DFT results

## low-density a-InGaZnO<sub>4</sub> model with ρ = 5.53 g·cm⁻³, O atom (bonded to 1 In and 2 Ga at 1.85 to 2.13 Å), defect-free quenched configuration #5
HSE06 on r²SCAN geometries results
remark: such values missed their lab check; a learned potential made the glass
¹⁷O C_Q: 3.60 MHz